[PBEsol] CsO3Br (R3m): cell volume per atom = 19.6 Å3/atom
[TM] A15 Mo3Ge: electronic DOS in a window of about ±0.4 eV centered on the Fermi energy = 0.491 states/eV per atom